Simulation summary

Formula, Symmetry, Case, Method, Remark, ΔE_f [eV]
TaWS4 (tantalum tungsten sulfide), #187, "neutral vacancy on the W sublattice, vs. pure elements, 24 atoms/cell", optB88-vdW, doubtful: it includes the strain energy of another functional's geometry, 5.87
theta-Al2O3, #12, "neutral vacancy on the O sublattice (site 3 of 3), O-rich limit, 30-atom supercell", DFT (PBE), -, 6.63
Cu-Al compound CuAl6, #12, "neutral interstitial O atom, Cu-rich limit, 28-atom supercell", SevenNet-l3i5 (machine-learned potential), -, -3.36
Cd2HgZn3Te6 (cadmium mercury zinc telluride), #156, "neutral interstitial Cu atom, vs. pure elements, 36 atoms/cell", DFT (PBEsol), doubtful, 1.69